| formula | symmetry | functional | result |
|---|---|---|---|
| RbKCdSi | Amm2 | r2SCAN | calculated density 3.142 g cm⁻³; average nearest-neighbor distance 3.097 Å; length of lattice vector a 6.360 Å; b 10.75 Å; c 8.195 Å; mean interatomic distance between silicon and its 2 nearest neighbouring atoms 2.553 Å |
| Ag₄Ga₄Se₃S₅ | P1 | HSE06 | calculated density 4.990 g cm⁻³; average nearest-neighbor distance 2.379 Å; length of lattice vector a 6.620 Å; b 6.778 Å; c 8.216 Å; mean interatomic distance between sulfur and its 4 nearest neighbouring atoms 2.436 Å |
| Ta₄Se₅S₃ | Cm | r2SCAN+D3(BJ) | calculated density 7.814 g cm⁻³; average nearest-neighbor distance 2.513 Å; length of lattice vector a 11.89 Å; b 6.871 Å; c 7.515 Å; angle β between the conventional lattice vectors a and c 122.7 ° |
| BaSrCa₂Te₈ | P422 | HSE06 | calculated density 5.383 g cm⁻³; average nearest-neighbor distance 2.989 Å; length of lattice vector a 6.980 Å; c 8.395 Å; mean interatomic distance between barium and its 8 nearest neighbouring atoms 3.548 Å; mean interatomic distance between strontium and its 8 nearest neighbouring atoms 3.465 Å |
| Y₆Co₃Pd₂AuC₃ | C2/m | r2SCAN | calculated density 7.205 g cm⁻³; average nearest-neighbor distance 2.322 Å; length of lattice vector a 10.06 Å; b 7.029 Å; c 7.901 Å; angle β between the conventional lattice vectors a and c 107.6 ° |
| Ca₂MgZnN | P4/mmm | r2SCAN | calculated density 2.991 g cm⁻³; average nearest-neighbor distance 2.474 Å; length of lattice vector a 4.927 Å; c 4.204 Å; mean interatomic distance between calcium and its 2 nearest neighbouring atoms 2.464 Å; mean interatomic distance between magnesium and its 2 nearest neighbouring atoms 2.102 Å |
| YGe₂TaO₈ | I4̄m2 | PBEsol | calculated density 6.348 g cm⁻³; average nearest-neighbor distance 1.821 Å; length of lattice vector a 6.762 Å; c 6.213 Å; mean interatomic distance between germanium and its 4 nearest neighbouring atoms 1.756 Å |
| Ti₃VZnAlC₂ | Cm | r2SCAN | calculated density 4.877 g cm⁻³; average nearest-neighbor distance 2.240 Å; length of lattice vector a 27.39 Å; b 3.013 Å; c 5.226 Å; angle β between the conventional lattice vectors a and c 100.9 ° |
| NaAg₃ZrSe₂S₂ | Cmm2 | HSE06 | calculated density 4.500 g cm⁻³; average nearest-neighbor distance 2.559 Å; length of lattice vector a 8.753 Å; b 8.908 Å; c 6.246 Å; mean interatomic distance between selenium and its 5 nearest neighbouring atoms 2.723 Å |
| WGaSe₄ | C2/m | r2SCAN | calculated density 7.174 g cm⁻³; average nearest-neighbor distance 2.466 Å; length of lattice vector a 11.49 Å; b 7.123 Å; c 6.505 Å; angle β between the conventional lattice vectors a and c 98.13 ° |
| ZnAlGaSeTe₃ | P1 | PBEsol | calculated density 5.232 g cm⁻³; average nearest-neighbor distance 2.523 Å; length of lattice vector a 5.849 Å; b 5.855 Å; c 7.074 Å; mean interatomic distance between aluminum and its 4 nearest neighbouring atoms 2.579 Å |
| LiAgHgSiSe₄ | Pc | PBEsol | calculated density 5.609 g cm⁻³; average nearest-neighbor distance 2.394 Å; length of lattice vector a 6.786 Å; b 7.163 Å; c 10.51 Å; angle β between the conventional lattice vectors a and c 130.1 ° |